DFT results

| formula | symmetry | theory | result |
|---|---|---|---|
| hexagonal Pt2Si3 | P63/mmc | r2SCAN | width of the hyperbolic range of photon energy 0.00 eV; chroma C* 3; lightness L* 71; redness a* 3; yellowness b* 2; least plasma energy over polarisations 4.94 eV |
| rhombohedral La3SrTe4 | R-3m | r²SCAN+rVV10 | width of the hyperbolic range of photon energy 0.09 eV; chroma C* 13; lightness L* 45; redness a* 13; yellowness b* 0.0; least plasma energy over polarisations 2.23 eV |
| tetragonal Al4Co5Mn | P4/mmm | r2SCAN | width of the hyperbolic range of photon energy 0.00 eV; chroma C* 1; lightness L* 73; redness a* 1; yellowness b* 0.0; least plasma energy over polarisations 2.52 eV |
| hexagonal Al3CoLu2 | P63/mmc | r2SCAN | width of the hyperbolic range of photon energy 0.00 eV; chroma C* 3; lightness L* 79; redness a* -2; yellowness b* 3; least plasma energy over polarisations 2.35 eV |
| monoclinic Fe2Y2Si2B | C2/m | r2SCAN | width of the hyperbolic range of photon energy 0.00 eV; chroma C* 3; lightness L* 74.4; redness a* 1; yellowness b* 3; least plasma energy over polarisations 1.31 eV |
| orthorhombic Mn2HoPN | Cmcm | r2SCAN | width of the hyperbolic range of photon energy 0.00 eV; chroma C* 1; lightness L* 71.4; redness a* 1; yellowness b* 1; least plasma energy over polarisations 1.44 eV |
| orthorhombic Au3Pd2Ba3 | Cmcm | r2SCAN | width of the hyperbolic range of photon energy 0.00 eV; chroma C* 2; lightness L* 68; redness a* 2; yellowness b* 0.0; least plasma energy over polarisations 1.95 eV |
| LiCu2Au8 | C2/m | r2SCAN | width of the hyperbolic range of photon energy 0.00 eV; chroma C* 13; lightness L* 84; redness a* 3; yellowness b* 12; least plasma energy over polarisations 6.79 eV |
| monoclinic Hg2Ge2As3P | C2 | r²SCAN+rVV10 | width of the hyperbolic range of photon energy 0.00 eV; chroma C* 6; lightness L* 69; redness a* 6; yellowness b* -2; share of sunlight that a flat surface absorbs 57 % |
| tetragonal In4NiMg | I4/mcm | r²SCAN+rVV10 | width of the hyperbolic range of photon energy 0.00 eV; chroma C* 1; lightness L* 87; redness a* 0.00; yellowness b* -1; least plasma energy over polarisations 4.39 eV |
| tetragonal Pt3Hf2 | I4/mmm | r²SCAN+rVV10 | width of the hyperbolic range of photon energy 0.00 eV; chroma C* 7; lightness L* 66; redness a* -5; yellowness b* -5; least plasma energy over polarisations 4.12 eV |
| tetragonal Ni4TaP2 | P42/mnm | r2SCAN | width of the hyperbolic range of photon energy 0.00 eV; chroma C* 4; lightness L* 74; redness a* 1; yellowness b* 3.7; least plasma energy over polarisations 2.72 eV |
| Nb2Te | P4/nmm | r2SCAN | width of the hyperbolic range of photon energy 0.00 eV; chroma C* 7; lightness L* 76; redness a* 3; yellowness b* 6; least plasma energy over polarisations 1.37 eV |
| tetragonal Zr3Ge | P42/n | r2SCAN | width of the hyperbolic range of photon energy 0.00 eV; chroma C* 5; lightness L* 77; redness a* 1; yellowness b* 5; least plasma energy over polarisations 1.38 eV |
| hexagonal Ga3Co2Th | P6/mmm | r2SCAN | width of the hyperbolic range of photon energy 0.00 eV; chroma C* 5; lightness L* 77.1; redness a* 2; yellowness b* 4; least plasma energy over polarisations 1.71 eV |
| hexagonal CuScSi | P-62m | r2SCAN | width of the hyperbolic range of photon energy 0.00 eV; chroma C* 2; lightness L* 75; redness a* 0.00; yellowness b* 2; least plasma energy over polarisations 1.79 eV |
| tetragonal Sn2Zn2Ba | P4/nmm | r2SCAN | width of the hyperbolic range of photon energy 0.31 eV; chroma C* 3; lightness L* 79; redness a* -2; yellowness b* -3; least plasma energy over polarisations 1.90 eV |
| Ni8AlSi2 | Immm | r2SCAN | width of the hyperbolic range of photon energy 0.00 eV; chroma C* 12; lightness L* 83.8; redness a* -2; yellowness b* 12; least plasma energy over polarisations 3.07 eV |
| rhombohedral Bi3Y4Te | R-3m | r2SCAN | width of the hyperbolic range of photon energy 0.00 eV; chroma C* 1; lightness L* 69; redness a* -1; yellowness b* 1; least plasma energy over polarisations 2.69 eV |
| triclinic ZrHf4C4 | P-1 | r2SCAN | width of the hyperbolic range of photon energy 0.00 eV; chroma C* 1; lightness L* 71; redness a* -1; yellowness b* 1; least plasma energy over polarisations 2.24 eV |
| Hf4NbN4 | I4/m | r2SCAN | width of the hyperbolic range of photon energy 0.00 eV; chroma C* 4; lightness L* 82; redness a* -2; yellowness b* 4; least plasma energy over polarisations 2.77 eV |
| BaIn2Ge2 | P-3m1 | r2SCAN | width of the hyperbolic range of photon energy 0.00 eV; chroma C* 6; lightness L* 74.7; redness a* 0.00; yellowness b* -6; least plasma energy over polarisations 1.15 eV |
| monoclinic Cu2CoSc8 | C2/m | r2SCAN | width of the hyperbolic range of photon energy 0.00 eV; chroma C* 2; lightness L* 75.3; redness a* 2; yellowness b* 0.0; least plasma energy over polarisations 1.23 eV |
| hexagonal Zr2Sc3Sb3 | P63/mcm | r²SCAN+rVV10 | width of the hyperbolic range of photon energy 0.00 eV; chroma C* 4; lightness L* 71; redness a* -1; yellowness b* 4; least plasma energy over polarisations 2.58 eV |